1. (0001)-oriented α-Al2O3 with a hydroxylated surface (15.3 bridging OH sites/nm²), ordered monolayer of the silanetriol C11H26O4Si (O-H* + R-Si(OH)3 → O-Si(OH)2R* + H2O, R = 11-hydroxyundecyl), 5.11 molecules/nm², 1 per cell: r2SCAN+rVV10 on rev-vdW-DF2 geometries (remark: not checked against measurements; the silanes aren't cross-linked) energy of reaction per attached molecule starting from the unfunctionalised substrate and the gas (negative if downhill) -0.88 eV
2. clean Au(111), ordered monolayer of the thiol C7H8S (R-SH → RS* + ½ H2, R = benzyl), 3.43 molecules/nm², 1 per cell: BEEF-vdW on rev-vdW-DF2 geometries (remark: not checked against measurements; without the metal adatoms that real thiolates bind; without the herringbone reconstruction) energy of reaction per attached molecule starting from the unfunctionalised substrate and the gas (negative if downhill) -0.40 eV
3. clean (101) facet of anatase-phase TiO2, ordered monolayer of the phosphonic acid C4H11O3P (R-PO(OH)2 → RPO3H* + H*, R = butyl, H* on a surface anion), 5.17 molecules/nm², 2 per cell: r2SCAN+rVV10 on rev-vdW-DF2 geometries (remark: not checked against measurements; protons moved, so the layer isn't quite the equation's product) energy of reaction per attached molecule starting from the unfunctionalised substrate and the gas (negative if downhill) -2.34 eV
4. bare Ru(0001), ordered monolayer of the thiol C4H10S (R-SH → RS* + ½ H2, R = butyl), 3.97 molecules per nm², 1 per cell: rev-vdW-DF2 (remark: not checked against measurements) energy of reaction per attached molecule starting from the unfunctionalised substrate and the gas (negative if downhill) -2.42 eV, area-normalized reaction energy with respect to the uncoated substrate and the vapor (negative values favorable) -9.6 eV/nm², WF of the uncoated surface 5.36 eV
5. H-terminated Si(111) (one H per surface Si atom), ordered monolayer of the alkene C4H8 (Si-H* + R-CH=CH2 → Si-CH2CH2R*, R = ethyl), 3.91 molecules/nm², 2 per cell: r2SCAN+rVV10 on rev-vdW-DF2 geometries (remark: not checked against measurements) energy of reaction per attached molecule starting from the unfunctionalised substrate and the gas (negative if downhill) -1.63 eV
6. clean Mo(110), ordered monolayer of the phosphonic acid C8H19O3P (R-PO(OH)2 → RPO3H* + ½ H2, R = octyl), 4.09 molecules/nm², 2 per cell: optB88-vdW on rev-vdW-DF2 geometries (remark: not checked against measurements) energy of reaction per attached molecule starting from the unfunctionalised substrate and the gas (negative if downhill) -3.69 eV
7. bare Cu2O(111) surface, ordered monolayer of the phosphonic acid C11H25O4P (R-PO(OH)2 → RPO3H* + H*, R = 11-hydroxyundecyl, H* on a surface anion), 4.84 molecules/nm², 3 per cell: r2SCAN+rVV10 on rev-vdW-DF2 geometries (remark: not checked against measurements; a non-stoichiometric surface may be more stable; not every molecule is bonded to the surface; protons moved, so the layer isn't quite the equation's product; includes a rearrangement of the surface) energy of reaction per attached molecule starting from the unfunctionalised substrate and the gas (negative if downhill) -3.09 eV
8. bare m-HfO2(001) surface, ordered monolayer of the phosphonic acid C11H25O4P (R-PO(OH)2 → RPO3H* + H*, R = 11-hydroxyundecyl, H* on a surface anion), 2.53 molecules/nm², 2 per cell: r2SCAN+rVV10 on rev-vdW-DF2 geometries (remark: not checked against measurements; protons moved, so the layer isn't quite the equation's product; includes a rearrangement of the surface) energy of reaction per attached molecule starting from the unfunctionalised substrate and the gas (negative if downhill) -5.14 eV
9. bare W(110), ordered monolayer of the carboxylic acid C7H6O2 (R-COOH → RCOO* + ½ H2, R = phenyl), 4.04 molecules per nm², 2 per cell: rev-vdW-DF2 (remark: not checked against measurements) energy of reaction per attached molecule starting from the unfunctionalised substrate and the gas (negative if downhill) -2.48 eV, area-normalized reaction energy with respect to the uncoated substrate and the vapor (negative values favorable) -10.0 eV/nm², WF of the uncoated surface 5.08 eV
10. clean Cu(111), ordered monolayer of the amine C10H6F17N (R-NH2 → RNH2*, R = 1H,1H,2H,2H-perfluorodecyl), 2.6 molecules/nm², 1 per cell: BEEF-vdW on rev-vdW-DF2 geometries (remark: not checked against measurements) energy of reaction per attached molecule starting from the unfunctionalised substrate and the gas (negative if downhill) -1.22 eV, WF of the uncoated surface 4.99 eV
11. bare Co(0001), ordered monolayer of the amine C8H19N (R-NH2 → RNH2*, R = octyl), 4.76 molecules per nm², 1 per cell: BEEF-vdW on rev-vdW-DF2 geometries (remark: not checked against measurements) energy of reaction per attached molecule starting from the unfunctionalised substrate and the gas (negative if downhill) -0.86 eV, WF of the uncoated surface 5.14 eV
12. bare TiN(100), ordered monolayer of the thiol C2H6S (R-SH → RS* + ½ H2, R = ethyl), 3.74 molecules per nm², 1 per cell: optB88-vdW on rev-vdW-DF2 geometries (remark: not checked against measurements) energy of reaction per attached molecule starting from the unfunctionalised substrate and the gas (negative if downhill) -1.38 eV
13. (101) surface of α-cristobalite SiO2 with a single-silanol density of 4.9 nm⁻², ordered monolayer of the silanetriol C11H26O3Si (O-H* + R-Si(OH)3 → O-Si(OH)2R* + H2O, R = undecyl), 2.45 molecules/nm², 1 per cell: BEEF-vdW on rev-vdW-DF2 geometries (remark: not checked against measurements; the silanes aren't cross-linked) energy of reaction per attached molecule starting from the unfunctionalised substrate and the gas (negative if downhill) -1.23 eV
14. clean Ag(111), ordered monolayer of the phosphonic acid C18H39O3P (R-PO(OH)2 → RPO3H* + ½ H2, R = octadecyl), 4.63 molecules/nm², 1 per cell: r2SCAN+rVV10 on rev-vdW-DF2 geometries (remark: not checked against measurements) energy of reaction per attached molecule starting from the unfunctionalised substrate and the gas (negative if downhill) -2.81 eV, WF of the uncoated surface 4.53 eV
15. bare m-ZrO2(-111) surface, ordered monolayer of the phosphonic acid C6H7O3P (R-PO(OH)2 → RPO3H* + H*, R = phenyl, H* on a surface anion), 4.51 molecules/nm², 2 per cell: optB88-vdW on rev-vdW-DF2 geometries (remark: not checked against measurements) energy of reaction per attached molecule starting from the unfunctionalised substrate and the gas (negative if downhill) -3.08 eV
16. clean Pt(111), ordered monolayer of the thiol C8H18S (R-SH → RS* + ½ H2, R = octyl), 4.28 molecules/nm², 2 per cell: rev-vdW-DF2 (remark: not checked against measurements) energy of reaction per attached molecule starting from the unfunctionalised substrate and the gas (negative if downhill) -2.13 eV, area-normalized reaction energy with respect to the uncoated substrate and the vapor (negative values favorable) -9.1 eV/nm², WF of the uncoated surface 5.99 eV